1. barium tungsten arsenide (BaWAs₃) (C2/m, no. 12): DFT-HSE06 cell volume per atom 29 Å³ per atom
2. lithium indium gallium sulfide (Li₂InGaS₄) (I4̄, no. 82): HLE17 effective mass of electrons 0.59 mₑ